Computed values

CuGaC4N4 in P-43m by HSE06 => computed bandgap energy 4.7 eV